Formula & Space group & Case & Theory & Result \\
\hline
trigonal PtSeTe & P3m1, No. 156 & - & optB88-vdW & density of states within about 0.4 eV of the Fermi energy 0.379 states/eV per atom \\
monoclinic Sr2Mn2SnO8 (110) & C2/m, No. 12 & 15.5 Å film & PET-OMat-S+D3(BJ) (machine-learned potential) & specific surface energy 1.00 J m⁻² \\